initially bare anatase TiO2(101), after adsorbing 7.8 HCl per nm² (1.16 nm² cell) was studied in HSE06//r²SCAN+rVV10 (remark: a rebuilt layer, which a real surface needn't reach), where its vacuum potential energy step change from the unmodified surface, relative to the deep-slab potential equals 1.05 eV.
Within r²SCAN+rVV10, the reaction O-H* + Ta(NMe2)5 → O-Ta(NMe2)4* + HNMe2 (first ligand exchange) on hydroxylated bixbyite In2O3(111) (3.4 bridging OH nm⁻²) (1.78 nm² cell) (remark: not checked against measurements) is found to have an adsorption energy before reaction (negative if bound) of -1.42 eV, an energy of reaction between isolated reactants and isolated products of -1.46 eV and an energy change from the separated reactants to the separated products, at the energetically preferred site found of -1.97 eV.